Calculated properties

When Li2HfTeO6 (space group R3) is calculated with r²SCAN, the distance to the next valence band is 0.00 eV. We ran r²SCAN on Cs3Nd2DyO6 (cesium neodymium dysprosium oxide) (space group C2/m) and found that its distance to the next valence band is 0.00 eV.